ZnAuZr2 (P4/mmm, No. 123) / SOGGA / density of states within about 0.4 eV of the Fermi level: 0.965 states/eV per atom